Crystal  Symmetry  Case  Method  Remark  Result
α-cristobalite SiO2(101) with 4.9 single silanols per nm²  -  C atom (in a molecule with no bond to the surface; bonded to H and 2 N; C-N 1.32 to 1.36 Å) of intact adsorbed 1,2,4-triazole, coverage 0.61 per nm²  HSE06 ΔSCF on r²SCAN+rVV10 geometries  its lab check passed, but had no case like this  C 1s XPS binding energy referred to the vacuum level of the surface before adsorption and calibrated to a single measured peak 292.63 eV
vacant O site near the boundary between non-crystalline HfO2 and non-crystalline In2O3  -  1.0 Å into the amorphous HfO2 from interface 1, total charge +1, reaction: H in the O vacancy → the vacancy + H on a nearby anion  HSE06 hybrid DFT  one path at one site in one model; not checked against measurements  forward energy barrier 1.59 eV; reverse barrier 1.71 eV; reaction energy ΔE_r (E_FS − E_IS) -0.13 eV
gas-phase dissociation BH(OMe) → BH + OCH3  -  -  B2GP-PLYP-D3(BJ)//ωB97X-D3(BJ)  not checked against measurements  D_0 5.20 eV
amorphous form of Ga2O3  -  Ga atom (bonded to 4 O and 1 H; to 4 O without the defect; 1.86 Å from the defect) at interstitial H (charge -1; as H on metal; nearest metals Ga at 1.5 Å, Ga at 1.9 Å, Ga at 2.9 Å, Ga at 3.2 Å and Ga at 3.3 Å)  HSE06 on r²SCAN geometries  such values missed their lab check; a learned potential made the glass; usually not the lowest form at this charge  ⁷¹Ga quadrupolar coupling constant C_Q -32.0 MHz
gas-phase ion-pair formation e⁻ + NEtMe → CH3CH2NCH2⁺ + H⁻ + e⁻  -  parent molecule: ethylmethylaminyl radical  ωB97M-V//ωB97X-D3(BJ)  not checked against measurements  0 K thermochemical threshold energy 9.55 eV
wurtzite-type AlN with yttrium substituted on 16.7% of the cation sites  -  (0001) thin film, 0% epitaxial strain, one Al40Y8N48 SQS supercell, lowest unconstrained path found for ferroelectric switching of 48 f.u.  DFT-LDA  not checked against measurements  energy barrier for polarization reversal 64.3 meV per formula unit
cubic carbon  #227  iridium on a lattice site (Ir_C), lowest-energy structure taken separately for each charge  HSE06 hybrid DFT  -  thermodynamic transition level ε(0/-1) relative to the valence band maximum at a hydrostatic volumetric strain of -1.5% 4.337 eV; thermodynamic transition level ε(0/-1) relative to the valence band maximum at a hydrostatic volumetric strain of +1.5% 4.301 eV; charge transition level ε(0/-1) relative to the VBM at -2% biaxial strain in the (001) plane, most favorable defect orientation 4.180 eV; thermodynamic transition level (0/-1) relative to the valence band maximum, uniaxial stress along [110] giving -1% strain, energetically preferred orientation 4.258 eV; thermodynamic transition level (0/-1) relative to the valence band maximum, uniaxial stress along [110] giving +1% strain, energetically preferred orientation 4.214 eV
Mg-Ta co-doped wurtzite AlN with 25% Mg and 12.5% Ta on the cation sites  -  stress-free, single Al30Mg12Ta6N48 special quasirandom structure, collective polarization reversal through the hexagonal-BN-like intermediate  DFT (PBEsol)  the same calculation in r2SCAN+rVV10 missed its lab check; real films switch at far lower fields  intrinsic coercive field from the maximum slope of the switching path, forward 10.4 MV/cm; intrinsic coercive field for backward switching, from the steepest slope of the energy path 9.3 MV/cm
amorphous InGaZnO4  -  Zn atom (bonded to 4 O; to 3 O without the defect; 3.12 Å from the defect) at interstitial H (charge -1; as a hydroxyl; nearest metals Ga at 2.4 Å, In at 2.5 Å, In at 2.7 Å, In at 2.9 Å and In at 3.1 Å)  HSE06 on r²SCAN geometries  such values missed their lab check; a learned potential made the glass; metals trap two of the electrons, and in HSE06 such forms are almost never as stable as charge +1; includes a lasting rearrangement of the glass  ⁶⁷Zn quadrupole coupling constant (C_Q) 19.3 MHz
Y-doped m-HfO2 (P21/c), 18.8 cat% Y, with 4.69% compensating O vacancies  -  fully relaxed, single Hf26Y6O61 SQS  r2SCAN meta-GGA  -  minimum pseudocubic lattice parameter 5.189 Å; intermediate pseudocubic lattice constant 5.208 Å; max(a_pc, b_pc, c_pc) 5.334 Å
4H-SiC (P63mc) with Bi on 2.78% of the C sites (1.3×10²¹ cm⁻³)  -  periodic array of neutral dopants, site beside 4 Si (hexagonal), at the undoped r2SCAN lattice, site symmetry 3m  r2SCAN meta-GGA  the same calculation in HSE06 missed its lab check; another form is close in energy, and other methods may prefer it  optical effective mass change with SOC relative to the value without SOC (undoped host, rigid bands, equal electron count) 0.0 %
Ge dangling bond back-bonded to three Ge atoms near the SiO2/Ge(001) interface  -  0.7 Å into the Ge from interface 1, total charge +1, reaction: Ge-H + H on an anion → bare Ge + H2  HISS  one path at one site in one model; the reactants have a lower arrangement; not checked against measurements  forward energy barrier 0.78 eV; reaction energy ΔE_r (E_FS − E_IS) 0.39 eV